Computed values

1. FeSi4P4 [P1], temperature: 300: Boltzmann equation in PET-MAD, on a structure that the potential relaxed and DFT didn't direction-averaged lattice thermal conductivity at 300 K from the phonon BTE with a machine-learning interatomic potential 50.98 W m⁻¹ K⁻¹, BTE-calculated κ_latt in the direction of easiest heat flow at 300 K (ML interatomic potential) 57.38 W m⁻¹ K⁻¹, lowest directional lattice thermal conductivity at 300 K from the Boltzmann transport equation with a machine-learning interatomic potential 46.34 W m⁻¹ K⁻¹, κL,max/κL,min at 300 K (MLIP, BTE) 1.24, average lattice thermal conductivity without isotope scattering at 300 K from the Boltzmann transport equation with a machine-learned interatomic potential 51.84 W m⁻¹ K⁻¹, average phonon linewidth-to-frequency ratio at 300 K from the Boltzmann transport equation with a machine-learned interatomic potential 0.27 %